Calculated properties

According to r2SCAN meta-GGA, AuGa3 (P4/nmm, No. 129) has an atomic volume of 19 A^3/atom.
According to r2SCAN meta-GGA, CsCl-type lithium auride (Pm-3m, No. 221) has an atomic volume of 15 A^3/atom.
According to DFT (PBE), EuRu4B4 (P42/n) has an atomic volume of 13 A^3/atom.
According to r2SCAN meta-GGA, Ba2BiO6Tl (Fm-3m, No. 225) has an atomic volume of 16 A^3/atom.